Simulation summary

| Crystal | Symmetry | Case | Method | Remark | Result |
|---|---|---|---|---|---|
| 3C-SiC | F-43m | Se on C's site, charge +2, no free-carrier scattering, 1e20 defects/cm³ | r2SCAN + T-matrix and Boltzmann transport | this method missed its lab check on dopants that give free carriers | average phonon-defect relaxation rate 1/τ at 2 THz, mass mismatch only 0.44 ns⁻¹; average phonon-defect relaxation rate 1/τ at 3 THz, mass mismatch only 3.0 ns⁻¹; average phonon-defect relaxation rate 1/τ at 4 THz, mass mismatch only 15 ns⁻¹; average phonon-defect relaxation rate 1/τ at 6 THz, mass mismatch only 250 ns⁻¹; average phonon-defect relaxation rate 1/τ at 8 THz, mass mismatch only 110 ns⁻¹; average phonon-defect relaxation rate 1/τ at 12 THz, mass mismatch only 62 ns⁻¹ |
| α-Al2O3 | R-3c | P on Al's site, neutral, 1e20 defects/cm³ | PBEsol (partly with r2SCAN force constants) + T-matrix and Boltzmann transport | the same calculation in r2SCAN missed its lab check | average phonon-defect relaxation rate 1/τ at 2 THz, mass mismatch only 0.0018 ns⁻¹; average phonon-defect relaxation rate 1/τ at 3 THz, mass mismatch only 0.010 ns⁻¹; average phonon-defect relaxation rate 1/τ at 4 THz, mass mismatch only 0.037 ns⁻¹; average phonon-defect relaxation rate 1/τ at 6 THz, mass mismatch only 0.35 ns⁻¹; average phonon-defect relaxation rate 1/τ at 8 THz, mass mismatch only 2.0 ns⁻¹; average phonon-defect relaxation rate 1/τ at 12 THz, mass mismatch only 2.6 ns⁻¹ |
| rhombohedral ZnInGaO4 | R3m, no. 160 | Sb-on-Ga substitution, ordered model, q = +2, n_def = 1×10²⁰ cm⁻³, without phonon-carrier scattering | r2SCAN + T-matrix and Boltzmann transport | this method missed its lab check on dopants that give free carriers; the real, disordered material conducts heat much less well | average phonon-defect relaxation rate 1/τ at 0.5 THz, mass mismatch only 0.0032 ns⁻¹; average phonon-defect relaxation rate 1/τ at 1 THz, mass mismatch only 0.053 ns⁻¹; average phonon-defect relaxation rate 1/τ at 1.5 THz, mass mismatch only 0.31 ns⁻¹; average phonon-defect relaxation rate 1/τ at 2 THz, mass mismatch only 1.1 ns⁻¹; average phonon-defect relaxation rate 1/τ at 3 THz, mass mismatch only 2.4 ns⁻¹; average phonon-defect relaxation rate 1/τ at 4 THz, mass mismatch only 23 ns⁻¹ |
| zinc-blende GaSb | F-43m, no. 216 | B-on-Sb substitution, 1E20 defects/cc, defect charge -2, free-carrier scattering off | PBEsol (partly with r2SCAN force constants) + T-matrix and Boltzmann transport | the same calculation in r2SCAN missed its lab check on dopants that give free carriers; the host's gap nearly or wholly closes in this functional | average phonon-defect relaxation rate 1/τ at 0.5 THz, mass mismatch only 0.053 ns⁻¹; average phonon-defect relaxation rate 1/τ at 1 THz, mass mismatch only 0.96 ns⁻¹; average phonon-defect relaxation rate 1/τ at 1.5 THz, mass mismatch only 8.8 ns⁻¹; average phonon-defect relaxation rate 1/τ at 2 THz, mass mismatch only 33 ns⁻¹; average phonon-defect relaxation rate 1/τ at 3 THz, mass mismatch only 18 ns⁻¹ |
| β-Ga2O3 | - | N-on-O substitution, three-coordinate oxygen site (two Ga_tet neighbors), defect charge +1, N relaxed off-center, electron–phonon scattering not included, 1 × 10²⁰ defects per cm³ | PBEsol (partly with r2SCAN force constants) + T-matrix and Boltzmann transport | the same calculation in r2SCAN missed its lab check on dopants that give free carriers | average phonon-defect relaxation rate 1/τ at 1.5 THz, mass mismatch only 0.00033 ns⁻¹; average phonon-defect relaxation rate 1/τ at 2 THz, mass mismatch only 0.0012 ns⁻¹; average phonon-defect relaxation rate 1/τ at 3 THz, mass mismatch only 0.0074 ns⁻¹; average phonon-defect relaxation rate 1/τ at 4 THz, mass mismatch only 0.021 ns⁻¹; average phonon-defect relaxation rate 1/τ at 6 THz, mass mismatch only 1.5 ns⁻¹ |
| zinc-blende GeSi | F-43m, no. 216 | Cr-on-Si substitution, ordered structure, neutral charge state, 2 unpaired electrons, defect concentration 1×10²⁰ cm⁻³ | PBEsol (partly with r2SCAN force constants) + T-matrix and Boltzmann transport | the same calculation in r2SCAN missed its lab check; leaves out scattering by the defect's spin or reorientation; from a small supercell, whose images affect the defect strongly; the real, disordered material conducts heat much less well | average phonon-defect relaxation rate 1/τ at 0.5 THz, mass mismatch only 0.0013 ns⁻¹; average phonon-defect relaxation rate 1/τ at 1 THz, mass mismatch only 0.024 ns⁻¹; average phonon-defect relaxation rate 1/τ at 1.5 THz, mass mismatch only 0.16 ns⁻¹; average phonon-defect relaxation rate 1/τ at 2 THz, mass mismatch only 1.0 ns⁻¹; average phonon-defect relaxation rate 1/τ at 3 THz, mass mismatch only 6.7 ns⁻¹; average phonon-defect relaxation rate 1/τ at 4 THz, mass mismatch only 4.1 ns⁻¹ |
| alpha-Ge | - | substitutional Ru impurity, neutral, defect concentration 1 × 10²⁰ cm⁻³ | PBEsol (partly with r2SCAN force constants) + T-matrix and Boltzmann transport | the same calculation in r2SCAN missed its lab check; from a small supercell, whose images affect the defect strongly; the host's gap nearly or wholly closes in this functional; sensitive to a small gap between the defect's levels | average phonon-defect relaxation rate 1/τ at 0.5 THz, mass mismatch only 0.0022 ns⁻¹; average phonon-defect relaxation rate 1/τ at 1 THz, mass mismatch only 0.045 ns⁻¹; average phonon-defect relaxation rate 1/τ at 1.5 THz, mass mismatch only 0.51 ns⁻¹; average phonon-defect relaxation rate 1/τ at 2 THz, mass mismatch only 4.2 ns⁻¹; average phonon-defect relaxation rate 1/τ at 3 THz, mass mismatch only 3.6 ns⁻¹; average phonon-defect relaxation rate 1/τ at 4 THz, mass mismatch only 1.2 ns⁻¹ |
| wurtzite ZnO | - | C-on-O substitution, charge state 0, 2 unpaired spins, defect concentration 1e20 cm⁻³ | r2SCAN + T-matrix and Boltzmann transport | this method missed its lab check; leaves out scattering by the defect's spin or reorientation; the change in the bonds probably reaches beyond the atoms calculated | average phonon-defect relaxation rate 1/τ at 1.5 THz, mass mismatch only 0.0029 ns⁻¹; average phonon-defect relaxation rate 1/τ at 2 THz, mass mismatch only 0.0089 ns⁻¹; average phonon-defect relaxation rate 1/τ at 3 THz, mass mismatch only 0.072 ns⁻¹; average phonon-defect relaxation rate 1/τ at 4 THz, mass mismatch only 0.066 ns⁻¹ |
| wurtzite AlN | P63mc, no. 186 | Si-on-Al substitution, 1E20 defects/cc, defect charge +1, free-carrier scattering off | r2SCAN + T-matrix and Boltzmann transport | this method missed its lab check on dopants that give free carriers | average phonon-defect relaxation rate 1/τ at 2 THz, mass mismatch only 0.00019 ns⁻¹; average phonon-defect relaxation rate 1/τ at 3 THz, mass mismatch only 0.0010 ns⁻¹; average phonon-defect relaxation rate 1/τ at 4 THz, mass mismatch only 0.0035 ns⁻¹; average phonon-defect relaxation rate 1/τ at 6 THz, mass mismatch only 0.025 ns⁻¹; average phonon-defect relaxation rate 1/τ at 8 THz, mass mismatch only 0.18 ns⁻¹; average phonon-defect relaxation rate 1/τ at 12 THz, mass mismatch only 0.26 ns⁻¹ |
| cubic In2O3 | - | N-on-O substitution, defect charge +3, 2S = 2, N in a relaxed off-centre position, n_def = 1×10²⁰ cm⁻³, phonon-carrier scattering not included | HSE06 (partly with r2SCAN force constants) + T-matrix and Boltzmann transport | the same calculation in r2SCAN missed its lab check on dopants that give free carriers; leaves out scattering by the defect's spin or reorientation; rough, as an atom is too loosely held to be harmonic | average phonon-defect relaxation rate 1/τ at 0.5 THz, mass mismatch only 4.3e-06 ns⁻¹; average phonon-defect relaxation rate 1/τ at 1 THz, mass mismatch only 6.5e-05 ns⁻¹; average phonon-defect relaxation rate 1/τ at 1.5 THz, mass mismatch only 0.00032 ns⁻¹; average phonon-defect relaxation rate 1/τ at 2 THz, mass mismatch only 0.00095 ns⁻¹; average phonon-defect relaxation rate 1/τ at 3 THz, mass mismatch only 0.0036 ns⁻¹; average phonon-defect relaxation rate 1/τ at 4 THz, mass mismatch only 0.0043 ns⁻¹ |
| zinc-blende GaAs | F-43m | Cd on Ga's site, charge -1, no free-carrier scattering, 1e20 defects/cm³ | PBEsol (partly with r2SCAN force constants) + T-matrix and Boltzmann transport | the same calculation in r2SCAN missed its lab check on dopants that give free carriers | average phonon-defect relaxation rate 1/τ at 0.5 THz, mass mismatch only 0.0054 ns⁻¹; average phonon-defect relaxation rate 1/τ at 1 THz, mass mismatch only 0.13 ns⁻¹; average phonon-defect relaxation rate 1/τ at 1.5 THz, mass mismatch only 1.8 ns⁻¹; average phonon-defect relaxation rate 1/τ at 2 THz, mass mismatch only 13 ns⁻¹; average phonon-defect relaxation rate 1/τ at 3 THz, mass mismatch only 8.1 ns⁻¹; average phonon-defect relaxation rate 1/τ at 4 THz, mass mismatch only 2.4 ns⁻¹ |
| zinc-blende InP | F-43m | Ca on In's site, charge -1, no free-carrier scattering, 1e20 defects/cm³ | HSE06 (partly with r2SCAN force constants) + T-matrix and Boltzmann transport | the same calculation in r2SCAN missed its lab check on dopants that give free carriers | average phonon-defect relaxation rate 1/τ at 0.5 THz, mass mismatch only 0.019 ns⁻¹; average phonon-defect relaxation rate 1/τ at 1 THz, mass mismatch only 0.34 ns⁻¹; average phonon-defect relaxation rate 1/τ at 1.5 THz, mass mismatch only 2.3 ns⁻¹; average phonon-defect relaxation rate 1/τ at 2 THz, mass mismatch only 11 ns⁻¹; average phonon-defect relaxation rate 1/τ at 3 THz, mass mismatch only 68 ns⁻¹ |